Simulation summary

Compound, Space group, Case, Method, Remark, Fermi contact hyperfine parameter a of ¹¹⁵In [MHz], "Axial component of the ¹¹⁵In hyperfine tensor, (A∥ − a_iso)/2 [MHz]"
bixbyite In2O3, Ia-3, "Zn_In, charge +1, spin 1, on the In site with 6 O at a mean 2.19 Å, about C2 symmetry, nucleus: In with 6 O at 2.13 to 2.29 Å, 4.79 Å from the atom with the most spin, mean of 2 alike", HSE06, "a lower, rearranged state exists; the isotropic part lacks core polarization", -24.2, 0.75
InGaZnO4, P2/m, "Vac_In, Ga and Zn ordered in rows, charge 0, spin 1/2, on the In site with 6 O at a mean 2.19 Å, about C1 symmetry, nucleus: In with 6 O at 2.08 to 2.41 Å, 2.41 Å from the atom with the most spin", HSE06, the state is in doubt; the isotropic part lacks core polarization, -22.2, -0.55